Calculated properties

Ga dangling bond (backed by three N) with the Ga replaced by Mg, near the interface of Si$_{3}$N$_{4}$ on the polar faces of Al$_{0.25}$Ga$_{0.75}$N, 0.6 Å inside Al$_{0.25}$Ga$_{0.75}$N from interface 1, where its (0001) metal face meets Si$_{3}$N$_{4}$ by HISS (remark: one site in one model; shallow levels aren't counted; the defect moves or rebonds away from this site) → stable charge with the Fermi level at the VBM of Al0.25Ga0.75N 0.00 e, stable charge with the Fermi level at the CBM of Al0.25Ga0.75N -2 e
Zn2 cluster on Rh(111), lowest-energy 3D or upright configuration by DFT (PBEsol) → shortest Zn-Zn distance within the cluster 2.46 Å, shortest distance to a surface Rh atom 2.50 Å, net Bader charge on the cluster 0.45 e, net Hirshfeld spin moment on the cluster 0.0 μB, adhesion energy against the free cluster frozen in this shape (positive if bound) 2.66 eV
quartz (SiO$_{2}$) (P3$_{2}$21), zirconium–vacancy defect pair (Zr$_{Si}$–V$_{Si}$), overall spin moment 1 μB when the defect charge is -1, 0 μB when it is -2 by HSE06 hybrid DFT (remark: the same atoms are lower as another defect; it has rearranged away from the named sites) → transition level above valence band (-1/-2) 4.36 eV, transition level below conduction band (-1/-2) 3.46 eV
amorphous In-Ga oxide (In:Ga = 1:2), Ga atom (bonded to 5 O; 3.89 Å from the defect) at interstitial H (charge -1; as H on metal; nearest metals Ga at 1.5 Å, In at 2.7 Å, Ga at 2.8 Å, Ga at 3.5 Å and Ga at 3.6 Å) by LAK on r2SCAN geometries (remark: such values missed their lab check; a learned potential made the glass; usually not the lowest form at this charge; includes a lasting rearrangement of the glass) → quadrupole coupling C_Q of ⁷¹Ga -24.7 MHz
wurtzite AlN (P63mc), C on N's site next to Zr on Al's site, charge 0, atom: Al with 3 N at 1.90 Å and 1 C at 1.92 Å, 1.9 Å from the defect by r2SCAN ΔSCF (remark: such values missed their lab check, which had only other elements) → core-level Al 2p binding-energy shift (relative to the perfect crystal) -0.59 eV, initial-state part of the Al 2p shift (relative to the perfect crystal) -0.42 eV, final-state (screening) part of the Al 2p shift (relative to the perfect crystal) -0.17 eV
H-terminated Ge(110) (one H per surface Ge atom), etch step (*Ge)(*GeH)2Ge• + FNO(g) → (*Ge)(*GeH)2GeF + NO(g) (the dangling bond taking F from FNO), periodic slab with a lateral area of 1.36 nm² by r2SCAN+rVV10 → zero-point correction to the reaction energy (from the separated reactants to the separated products) -0.02 eV
BN (F-43m), Mn on B's site, in the growth that favours it most, with chemical potentials relative to the elements of -0.43 eV for Mn and -1.6 eV for B by r2SCAN with HSE06 band edges (remark: not checked against measurements) → formation energy with Fermi level at valence band top (charge +2) 2.39 eV, formation energy with Fermi level at valence band top (charge +1) 3.27 eV, formation energy with Fermi level at valence band top (charge 0) 5.57 eV, formation energy with Fermi level at valence band top (charge -1) 8.87 eV, formation energy with Fermi level in mid gap 5.57 eV
wurtzite BeO (P63mc), vacancy of O, net spin 0 μB at charge 0 and 1 μB at charge -1 by HISS + one-dimensional multiphonon theory with HSE06 coupling (remark: one charge is never the lowest (negative U); the carrier changes its orbital on the way; from an extrapolated curve; such values missed their lab check badly, and real capture can be far faster) → direct multiphonon capture cross-section at 300 K (electron capture at charge 0) 1e-16 cm²
ZrF$_{4}$ (β polymorph), ($\bar{1}$11) surface, ligand transfer F* + B(CH3)3 → CH3* + BF(CH3)2, which hands CH3 to a top Zr atom (originally bonded to 6 F), lateral cell area of 1.80 nm² by ωB97M-V//r2SCAN+rVV10 (remark: not checked against measurements) → adsorption energy before reaction (negative if bound) -0.36 eV, reaction energy (from the separated reactants to the separated products) 0.84 eV, reaction energy (from the separated reactants to the adsorbed products, before desorption) 0.35 eV, desorption energy of the gaseous product 0.49 eV
θ-Al2O3 (C2/m), Ga on Al's site next to N on O's site, in its lowest form at each charge by DD-r2SCAN (remark: not checked against measurements) → relaxation volume (charge +1, Fermi level at the valence band top) 6.0 Å³, relaxation volume (charge +1, Fermi level at the conduction band bottom) 13.2 Å³, slope of the formation energy with tensile biaxial strain in the (001) plane (charge +1, Fermi level at the valence band top) -276 meV/%, slope of the formation energy with tensile strain under uniaxial stress along [100] (charge +1, Fermi level at the valence band top) -153 meV/%
wurtzite ZnO with Ca on 25% of the cation sites, (0001) film at -1% biaxial strain, one quasi-random Zn36Ca12O48 cell, uniform polarization reversal through the layered hexagonal structure by r2SCAN+rVV10 (remark: not checked against measurements) → switching barrier 169.7 meV per formula unit, energy of the reversed state relative to the start, with the dopants left in place 5.6 meV per formula unit, spontaneous polarization (half the charge switched along c) 75.3 μC/cm²
4H-SiC:Al (P63mc, 0.781% of C sites, [Al] = 3.8×10²⁰ cm⁻³), periodically repeated neutral dopants, k site coordinated by 4 Si, r2SCAN lattice constants of the pristine host, site symmetry 3m, no SOC by r2SCAN meta-GGA (remark: not checked against measurements; another form is close in energy, and other methods may prefer it) → magnetic moment per dopant 1 μB, magnetic moment on Al 0.13 μB, magnetic moment on Al's neighbors 0.20 μB
borosilicate glass with four B to 15 Si (modelled as Si30B8O72), one NH3 molecule, at one cell's lowest site, centred 2.09 Å from the nearest atom of the undisturbed glass, closest contact N to B 1.65 Å by r2SCAN on r2SCAN+rVV10 geometries (remark: not checked against measurements; the glass is a bond-switching model) → solution energy (from the free gas, negative if bound) -0.85 eV
RhSi (Pnma), Sb migration by the vacancy mechanism, on Si's site, paired with a vacancy of Si, axes b < a < c by RPBE on r2SCAN geometries (remark: not checked against measurements; activation energies built on it missed their lab check) → migration barrier (along [010]) 1.43 eV, upper bound on the migration barrier (in all three dimensions) 2.70 eV, top of the highest hop in which the guest moves (above the lowest guest-vacancy pair) 1.43 eV
Ru(0001) + 1/4 ML O (hcp hollows, 2×2), band of the antisymmetric Pt-C stretch of CH3 bonded to Pt (one mode per cell) at the reacting site after the step Pt(MeCp)Me3 → Pt(MeCp)Me2* + Me*, lateral cell size 1.0 nm² by rev-vdW-DF2 (remark: not checked against measurements; the product may have lower forms) → infrared intensity (per cell, field normal to the surface) 0.1 km/mol
diamond cubic Si, gold–selenium defect pair (Au$_{Si}$–Se$_{Si}$), charge +2, spin 1/2, about Cs symmetry, nucleus: Se with 3 Si at 2.43 Å and 1 Au at 2.71 Å, part of the defect, 4.18 Å from the atom with the most spin by HSE06 hybrid DFT → net spin on the atom (in its Voronoi cell) 0.008 electrons, net s spin on the atom (in its PAW sphere) -0.001 electrons, net p spin on the atom (in its PAW sphere) -0.001 electrons, net d spin on the atom (in its PAW sphere) 0.002 electrons
HfSiO4 (I41/amd), Au migration by the interstitial mechanism, path: the lowest for long-range travel along one line, charge -1 by DFT (PBEsol) (remark: a rival form or path lies close; not checked against measurements) → migration volume (positive if pressure raises the barrier) 0.0 Å³, slope of the migration barrier with tensile biaxial strain in the (001) plane -27 meV/%, slope of the migration barrier with tensile strain under uniaxial stress along [100] (minimum over orientations) -24 meV/%, slope of the migration barrier with tensile strain under uniaxial stress along [100] (maximum over orientations) -1 meV/%
amorphous Ga-Zn-O with Ga:Zn = 2:1, O atom (bonded to 3 Ga; 2.70 Å from the defect) at an O vacancy with one H 2.6 Å away (charge -1; as H on metal; the missing O was bonded to 3 Ga; the metals nearest to the vacant site are Ga at 1.4 Å, Ga at 1.6 Å, Ga at 2.2 Å, Ga at 3.4 Å and Zn at 3.4 Å) by r2SCAN meta-GGA (remark: such values missed their lab check; a learned potential made the glass; metals trap two of the electrons) → quadrupole coupling C_Q of ¹⁷O 4.93 MHz, field-gradient asymmetry η 0.50
amorphous In-Zn oxide (In:Zn = 1:3), Zn atom (bonded to 4 O; 3.63 Å from the defect) at an O vacancy holding one H (charge -1; as H on metal; the missing O was bonded to 1 In and 3 Zn; nearest metals In at 1.7 Å, Zn at 1.9 Å, Zn at 2.0 Å, Zn at 2.2 Å and Zn at 3.1 Å) by HSE06 on r2SCAN geometries (remark: such values missed their lab check; a learned potential made the glass; it may ionize in a larger cell; metals trap two of the electrons, and in HSE06 such forms are almost never as stable as charge +1; the sign means little, as η is near 1) → quadrupole coupling C_Q of ⁶⁷Zn -20.5 MHz
4H-SiC, sulfur–sulfur defect pair (S$_{C}$–S$_{C}$), 4H polytype, charge +1, spin 1/2, on the hexagonal site of C and the quasi-cubic site of C, about Cs symmetry, nucleus: Si with 3 C at 1.84 to 1.86 Å and 1 S at 2.29 Å, with the most spin by DD-PBE0 on HSE06 geometries (remark: the isotropic part lacks core polarization) → isotropic ²⁹Si hyperfine coupling a -73.7 MHz, axial ²⁹Si hyperfine coupling b (A∥ = a + 2b) -29.7 MHz
Ge dangling bond back-bonded to three O atoms near the GeO$_{2}$/Ge(001) interface, 3.7 Å into the amorphous GeO2 from interface 2, total charge 0, reaction: Ge• + H2O → Ge-OH + H by RPBE (remark: one path at one site in one model; the released atom ends up bonded, not free; the reactants have a lower arrangement; not checked against measurements) → forward barrier 1.70 eV, reaction energy (final less initial state) 0.14 eV
amorphous In-Zn-O with In:Zn = 2:1, O atom (bonded to 1 In and 2 Zn at 1.91 to 2.10 Å), defect-free, melt-quenched sample 5 by r2SCAN with semicore states (remark: such values missed their lab check; a learned potential made the glass) → quadrupole coupling C_Q of ¹⁷O 3.95 MHz
gaseous Sc(NMe2)2(OH), name: bis(dimethylamido)(hydroxo)scandium by G0W0@ωB97X-D3(BJ)//ωB97X-D3(BJ) (remark: not checked against measurements) → binding energy of occupied level 13 (counted from the highest, with levels of like energy grouped) 15.9 eV, binding energy of occupied level 14 (counted from the highest, with levels of like energy grouped) 19.5 eV, binding energy of occupied level 15 (counted from the highest, with levels of like energy grouped) 22.5 eV, binding energy of occupied level 16 (counted from the highest, with levels of like energy grouped) 26.7 eV, binding energy of occupied level 17 (counted from the highest, with levels of like energy grouped) 29.2 eV, binding energy of occupied level 18 (counted from the highest, with levels of like energy grouped) 37.9 eV
amorphous In-Ga-Zn oxide (In:Ga:Zn = 3:1:2), O atom (bonded to 2 In, 1 Ga and 1 Zn; 3.04 Å from the defect) at an O vacancy holding two H (charge 0; as two H on metals; the missing O was bonded to 4 In; nearest metals In at 2.1 Å, In at 2.2 Å, In at 2.5 Å, In at 2.5 Å and Ga at 3.6 Å) by r2SCAN meta-GGA (remark: not checked against measurements; a learned potential made the glass; with the core hole its sign may differ) → initial-state O 1s binding-energy shift (relative to its element's mean in the defect-free film) 0.20 eV, initial-state O 1s binding-energy shift (relative to the same atom without the defect) -0.07 eV